First-principles data

Q: What does r2SCAN+rVV10 give for the reaction O-H* + O-SnMe3* → (O)2SnMe2* + CH4 (later ligand exchange; following O-H* + SnMe4 → O-SnMe3* + CH4; the grafted Sn is bonded to one O of the surface) on amorphous SiO2 with 4.1 OH per nm² (1.45 nm² cell) (remark: may be largely strain; one patch of a glass that a learned potential made)?
A: The ZPVE correction to the reaction energy to the separated products is -0.03 eV.

Q: What does r2SCAN give for a Ga atom (bonded to 4 O; 2.73 Å from the defect) at an O vacancy holding one H (charge -1; as H on metal; the missing O was bonded to 3 Ga; nearest metals Ga at 1.7 Å, Ga at 2.0 Å, Ga at 2.2 Å, Ga at 3.0 Å and Zn at 3.3 Å) in amorphous InGaZnO4 (cooled at 3 K/ps) (remark: such values missed their lab check; a learned potential made the glass; metals trap two of the electrons, and in HSE06 such forms are almost never as stable as charge +1)?
A: The ⁷¹Ga C_Q is 24.0 MHz and the ηQ is 0.69.

Task: estimate the r2SCAN ΔSCF result for an O atom (of a hydroxyl; neighbours In at 2.17 Å (which has 6 O), In at 2.23 Å (6 O); H at 0.986 Å; 0.99 Å from the defect) at interstitial H (charge -1; as a hydroxyl; nearest metals Zn at 2.5 Å, In at 2.6 Å, In at 2.6 Å, Zn at 2.7 Å and In at 2.9 Å) in a-InZnO (In:Zn = 2:1) (remark: a learned potential made the glass; it may ionize in a larger cell; metals trap two of the electrons, and in HSE06 such forms are almost never as stable as charge +1; includes a lasting rearrangement of the glass; without the cell's charged background, about 0.2 eV higher per unit of positive charge).
Answer: XPS chemical shift ΔEb of the O 1s level relative to its mean in the defect-free film 1.17 eV

Q: What does RPBE give for 5-atom Zn cluster on the unpassivated (001) surface of β-Mo₂N-type tetragonal W₂N (before reaction with the surface) (remark: the same calculation in r2SCAN+rVV10 missed its lab check; the surface is metastable, as it has a lower form)?
A: The relative energy of the upright or heaped isomer with respect to the flat-lying isomer is 1.08 eV.

Q: What does r2SCAN give for Ta on Si's site at the Si core of the Lomer edge dislocation in SiC [F-43m] (Burgers vector 1/2⟨110⟩, line along ⟨110⟩, glide plane (001), core structure: 5/7 ring, one defect per 12.3 Å of line) (remark: the crystal between the cell's cores is strongly sheared)?
A: The distance between tantalum and its closest atom in the bulk, charge +1 is 2.02 Å and the Löwdin atomic charge on Ta in the bulk (q = +1) is 1.25 e.

Task: estimate the RPBE//r2SCAN+rVV10 result for the reaction OH(surface) + 1/2 Cl2(g) → Cl(surface) + 1/2 O2(g) + 1/2 H2(g) on reconstructed hydroxylated tetragonal SrTiO₃(001) with SrO termination, μ2-OH bridging two Sr plus lattice OH, after substitution of 0.8 OH/nm² by Cl (1.21 nm² surface cell) (remark: not checked against measurements).
Answer: integral reaction energy at this coverage, averaged from zero coverage 0.41 eV

Q: What does DD-PBE0 on HSE06 geometries give for the Ba-Ba pair (BaHf–BaHf) in monoclinic HfO₂ (charge -1, spin 1/2, about C1 symmetry, nucleus: Hf with 7 O at 2.03 to 2.23 Å, 6.57 Å from the atom with the most spin) (remark: this charge is never the stable one; the isotropic part lacks core polarization)?
A: The isotropic hyperfine coupling constant of ¹⁷⁷Hf is 3.06 MHz and the ¹⁷⁷Hf anisotropic hyperfine parameter b (A∥ = a + 2b) is 0.23 MHz.

Q: What does LAK + Landauer transport give for the Σ17 (530)[001] symmetric tilt boundary in bcc molybdenum containing nickel impurities (substitutional at Mo site, 1.15 solute atoms/nm²) (remark: the same calculation in r2SCAN missed its lab check on pure metals' clean boundaries; may not be converged)?
A: The additional specific resistance due to the solute is -0.087 fΩ m², the specific resistance is 0.849 fΩ m², the mean electron reflection probability is 49.5 % and the area-normalised Landauer conductance, G/A is 0.5828 ×10¹⁵ S/m².

Q: What does r2SCAN give for Si self-diffusion along the Σ9 (114)[1-10] symmetric tilt grain boundary in diamond-cubic Si (defect charge 0) (remark: not checked against measurements; not relaxed in its magnetic state)?
A: The activation energy difference relative to bulk diffusion, along the easiest direction is -1.58 eV.

Q: What does r2SCAN give for the vacancy-F pair (V(Zr)–Fᵢ) in Al₃Zr [I4/mmm, tetragonal] (tetragonal D0₂₃ phase, Pearson symbol tI16)?
A: The relaxation volume in a 200-site supercell is 0.9 Å³, the separation between the defect atom and its nearest Al neighbour is 1.90 Å, the F–vacancy-centre distance is 1.61 Å and the net atomic charge of the F defect atom from Bader analysis is -1.07 e.

Task: estimate the r2SCAN+rVV10 result for an isolated Ag adatom on strained Ru(0001) (in-plane εxx = εyy = −3%) (remark: not checked against measurements).
Answer: hopping diffusion barrier E_hop along the lowest-barrier direction 0.062 eV

Q: What does r2SCAN molecular dynamics give for a recoiling Si atom in Si2N2O (sinoite structure, axes c < b < a, bonded to 3 N and 1 O, 200-atom cell at 0 K, kicked along [-0.25 0.69 1], 46° from pointing at a bonded neighbour, on a line that passes 0.5 Å from the O atom 3.3 Å ahead, one trajectory after a recoil of 46.9 eV)?
A: The distance of the primary knock-on atom (PKA) from its initial position at 3.77 fs is 0.66 Å, the distance of the primary knock-on atom (PKA) from its initial position at 5.06 fs is 0.87 Å, the distance of the primary knock-on atom (PKA) from its initial position at 7.79 fs is 1.28 Å, the distance of the primary knock-on atom (PKA) from its initial position at 10.75 fs is 1.69 Å, the distance of the primary knock-on atom (PKA) from its initial position at 16.8 fs is 2.26 Å and the distance of the primary knock-on atom (PKA) from its initial position at 25.04 fs is 2.48 Å.

Q: What does transition-state theory with Eckart tunneling on ωB97M-V//ωB97X-D3(BJ) give for the gas-phase silylation Ti(CH3)Cl3 + SiHCl3 → Ti(SiCl3)(CH3)Cl2 + HCl (remark: not checked against measurements)?
A: The log10 rate constant (cm3 molecule-1 s-1, 100 °C, high-P limit) is -43.0, the log10 rate constant (cm3 molecule-1 s-1, 200 °C, high-P limit) is -37.1, the log10 rate constant (cm3 molecule-1 s-1, 300 °C, high-P limit) is -33.3 and the log10 rate constant (cm3 molecule-1 s-1, 400 °C, high-P limit) is -30.5.

Task: estimate the rev-vdW-DF2//r2SCAN+rVV10 result for CH₄ adsorbed on GaN(0001) with 3/4 ML F (three F per four top Ga atoms) (not dissociated, surface concentration 0.95E14 cm-2) (remark: not checked against measurements; the slab has an unscreened polarization field; a bond of the surface opens).
Answer: adsorption energy E_ads (negative = exothermic) -0.12 eV

Q: What does rev-vdW-DF2//r2SCAN+rVV10 give for a rearranged NH₂- and NH-terminated amorphous Si₃N₄ surface in which 0.9 NH₂ groups per nm² have been replaced by bromine (1.16 nm² surface cell) (remark: one patch of a glass that a learned potential made; the starting surface has a lower form)?
A: The shift of the vacuum level from the unmodified surface, relative to the potential deep in the slab is 0.23 eV.

Task: estimate the HSE06 on r2SCAN+rVV10 geometries result for the polar Pca2₁ phase of Hf₀.₅Zr₀.₅O₂ with 6.25 cat.% Lu and compensating vacancies on 1.56% of O sites (film orientation (001), biaxial strain -2%, one Hf₁₅Zr₁₅Lu₂O₆₃ SQS, switching path: uniform, via Pbcm, oxygen through the cation planes) (remark: not checked against measurements).
Answer: polarization switching barrier 158.6 meV per formula unit

Q: What does r2SCAN+rVV10//rev-vdW-DF2 give for Cp adsorbed on Ir(111) precovered with 3.9 N per nm² (surface cell area 1.03 nm²) (remark: the same calculation in rev-vdW-DF2 missed its lab check on clean surfaces)?
A: The formation energy ΔEf with respect to gaseous CH₄ and H₂ is 4.50 eV and the change in E_ads with respect to the pristine surface (positive = less strongly bound) is 0.45 eV.

Task: estimate the rev-vdW-DF2 result for the reaction CH3NH2* → CH3NH* + H* on Mo/Si-terminated tetragonal MoSi2(110) (remark: this method missed its lab check).
Answer: forward activation barrier from the adsorbed reactant 1.43 eV and ETS relative to the gas-phase reactant 0.06 eV

Q: What does HSE06 give for three-coordinate B bonded to three Ge atoms in place of a dangling-bond Ge near the Al₂O₃/Ge(001) boundary (in the germanium layer, 0.5 Å away from interface 2 with Al₂O₃, bottom (001) face) (remark: one site in one model)?
A: The total spin magnetization in charge state -1 is 1 Bohr magnetons, the nearest-neighbour distance of the B atom (B–Ge), q = -1 is 2.035 Å, the intrinsic atomic orbital charge, B atom, q = -1 is -0.56 e and the largest Hirshfeld atomic magnetic moment, on B, in charge state -1 is 0.42 Bohr magnetons.

Q: What does HSE06 give for a B interstitial defect (Bᵢ) in luzonite Ga₀.₇₅Al₀.₂₅As [P4̄3m, cubic] (ordered alloy, elemental reference states for all atomic chemical potentials) (remark: a lower state may be missing; not checked against measurements)?
A: The ΔHf (EF = E_VBM + Eg/2) is 4.04 eV, the energetically most favorable charge state, Fermi level halfway between VBM and CBM is 1 e, the defect formation energy of the +1 charge state for EF at the valence band edge is 3.20 eV and the defect formation energy of the -1 charge state for EF at the valence band edge is 5.57 eV.

Q: What does HSE06 on r2SCAN geometries give for an O atom (bonded to 3 In and 1 Ga at 1.85 to 2.36 Å) in a-InGaO (In:Ga = 3:1) (sample 8, generated by quenching, no defect introduced) (remark: such values missed their lab check; a learned potential made the glass)?
A: The electric quadrupole coupling constant C_Q of the O-17 nucleus is -2.71 MHz.

Q: What does optB88-vdW on rev-vdW-DF2 geometries give for an ordered monolayer of the carboxylic acid C13H26O2 (R-COOH → RCOO* + H*, R = dodecyl, H* on a surface anion) on bare α-Al₂O₃(11̄02) slab (grafting density 2.74 molecules/nm², 2 per simulation cell) (remark: not checked against measurements)?
A: The reaction energy per molecule relative to the uncoated surface and gas-phase molecules (negative = favorable) is -4.31 eV.

Task: estimate the HSE06 result for an O vacancy with 2 N in place of 2 O beside it near the interface of SiO2 on the polar faces of GaN (0.7 Å into amorphous SiO₂ from interface 1 (Ga face, (0001), of GaN)) (remark: one site in one model; the defect moves or rebonds away from this site).
Answer: total spin magnetization in charge state -1 1 Bohr magnetons and largest Hirshfeld atomic magnetic moment, on Ga, in charge state -1 0.50 Bohr magnetons

Q: What does HSE06 give for La on Zr's site in monoclinic ZrO2 [P21/c] (charge +2, spin 3/2, about C1 symmetry, nucleus: Zr with 7 O at 2.01 to 2.35 Å, 7.51 Å from the atom with the most spin) (remark: a lower, rearranged state exists; the isotropic part is numerically unsure by about 3 MHz; the isotropic part lacks core polarization)?
A: The isotropic ⁹¹Zr HFCC is 5.07 MHz.